DFT results

compound; symmetry; system; theory; remark; result
bare zinc-blende ZnS(110); -; "C atom (bonded to 3 H and C; one of 2 alike) of intact adsorbed acetylacetone (enol), coverage 0.82 per nm²"; HSE06 ΔSCF on r2SCAN+rVV10 geometries; not checked against measurements; core-level C 1s binding-energy shift relative to C bonded to 3 H and C in gaseous Hacac, a mean over 2 such atoms 0.13 eV
Si(100)-(2×1), with one H on each dimer atom; -; etch step (*Si)2(*SiH)SiH + OH(g) → (*Si)2(*SiH)Si• + H2O(g) (OH• taking H), 1.18 nm² cell; HSE06-D3(BJ)//r2SCAN+rVV10; "this method missed its lab check on barriers; no saddle was found; semilocal DFT tends to lower or remove radicals' barriers"; max(E_later − E_earlier) over all pairs of states on the reaction pathway, desorption included 0.24 eV
Cl/θ-CuAl2(101) (Al/Cu-terminated), atomic adlayer; -; 1.41 nm² of surface per periodic cell; r2SCAN+rVV10//rev-vdW-DF2; "not checked against measurements; the surface itself rearranges; at best metastable in rev-vdW-DF2; may be far too high, as forms that rebuild the surface were set aside"; E_f per adsorbate at 11.4 nm⁻² (average, referenced to Cl2(g)) -2.13 eV
cubic yttrium oxide; Ia-3; V_O–Zr_Y complex, charge -1, on the Y site with 6 O at 2.25 to 2.33 Å, atom: O with 3 Y at 2.25 to 2.28 Å and 1 Zr at 2.39 Å, 2.4 Å from the defect; HSE06 ΔSCF on r2SCAN geometries; "such values missed their lab check; the ground state's spin is unsure"; binding-energy shift of the O 1s photoemission peak from its position in the defect-free material -0.37 eV
MoOF4(ads) → MoF4(ads) + O(ads) on Mo(110) at a C2H5 precoverage of 3.6 nm⁻²; -; 1.12 nm² of surface per periodic cell; harmonic transition-state theory on rev-vdW-DF2; "this method missed its lab check on clean surfaces' barriers; the layer rearranges into a higher form than its reference, and a lower one may exist; it may split as it lands; may be too fast, as any rise to the separated fragments isn't counted"; "log10 of the forward rate constant in s⁻¹ at 200 °C 10.8; log10 of the forward rate constant in s⁻¹ at 300 °C 11.2; log10 of the forward rate constant in s⁻¹ at 400 °C 11.4"
Hf0.5Zr0.5O2 in the orthorhombic Pbcn structure with 12.5% Sc and 6.25% Mo substitution on the cation sublattice; -; no applied stress, one SQS realization with cell contents Hf13Zr13Sc4Mo2O64; r2SCAN; not checked against measurements; calculated band gap (counting any defect levels) 2.58 eV
Ge atom at the [1-100]-axis symmetric tilt grain boundary on the (11-24) plane of hcp Ru; -; one solute per 0.65 nm² of boundary area; PBEsol; only its sign in r2SCAN was checked against measurements; Rice-Wang change in work of separation per solute atom, solute at its most stable site on either fracture surface (negative if embrittling) -1.68 eV
amorphous Ga-Zn oxide (Ga:Zn = 1:2); -; "Zn atom (neighbours O at 1.94, 2.03, 2.04 and 2.47 Å; H at 1.60 Å; nearest metal Zn at 2.92 Å; 1.6 Å from the defect) at interstitial H (charge -1; as H on metal; nearest metals Zn at 1.6 Å, Zn at 2.0 Å, Zn at 2.4 Å, Ga at 2.5 Å and Ga at 2.9 Å)"; HSE06 ΔSCF on r2SCAN geometries; "not checked against measurements; a learned potential made the glass; usually not the lowest form at this charge; includes a lasting rearrangement of the glass; without the cell's charged background, about 0.2 eV higher per unit of positive charge"; Zn 2p core-level shift (CLS) from the mean Zn binding energy in the pristine film -0.18 eV